{"compound": "gas-phase reaction SiH3OCH(CH3)2 → SiH3OCHCH3 + CH3", "method": "CCSD(T)//PBE0-D3(BJ)", "remark": "not checked against measurements", "enthalpy change for the reaction at 298 K [kJ mol⁻¹]": 362.4}
{"compound": "exchange reaction RhCl(CO)2(g) + AlH(CH3)2(g) → RhH(CO)2(g) + Al(CH3)2Cl(g)", "method": "PW6B95-D3(BJ)//ωB97X-D3(BJ)", "remark": "not checked against measurements", "molar reaction enthalpy ΔrH at T = 298 K [kJ mol⁻¹]": -88.7}
{"compound": "gas-phase reaction ZnI2 → ZnI + I", "method": "CCSD(T)//PBE0-D3(BJ)", "enthalpy change for the reaction at 298 K [kJ mol⁻¹]": 314.7}
{"compound": "gas-phase reaction Si(NEtMe)4 + H2S → Si(NEtMe)3(SH) + HNEtMe", "method": "ωB97M-V//PBE0-D3(BJ)", "remark": "not checked against measurements", "ΔH(298 K) of reaction [kJ mol⁻¹]": 7.4, "ΔrG (298 K, 1 bar) [kJ mol⁻¹]": -6, "ΔrG (500 K, 1 bar) [kJ mol⁻¹]": -16, "ΔrG (700 K, 1 bar) [kJ mol⁻¹]": -25}
{"compound": "gas-phase reaction YCl3 + NH3 → YCl2(NH2) + HCl", "method": "PBE0-D3(BJ)", "remark": "not checked against measurements", "ΔH(298 K) of reaction [kJ mol⁻¹]": 109.9, "entropy of reaction at 298 K and 1 bar [J/(mol K)]": 7}
{"compound": "gas-phase reaction of CuCl with HCl giving the oxidative-addition product CuHCl2", "method": "r2SCAN-D4//ωB97X-D3(BJ)", "remark": "the same calculation in ωB97M-V missed its lab check on transition metals' reaction enthalpies; a species has a lower, rearranged form; a species is a high-lying triplet, not what would really form", "molar reaction enthalpy ΔrH at T = 298 K [kJ mol⁻¹]": 88.3}
{"compound": "gas-phase reaction Al(nPr)Cl2 → AlHCl2 + propene", "method": "r2SCAN-D4//PBE0-D3(BJ)", "remark": "not checked against measurements", "ΔH(298 K) of reaction [kJ mol⁻¹]": 125.0}
{"compound": "the gas-phase reaction AlF3 + H2O → AlF2(OH) + HF", "method": "r2SCAN-D4//PBE0-D3(BJ)", "remark": "not checked against measurements", "ΔH(298 K) of reaction [kJ mol⁻¹]": 39.1}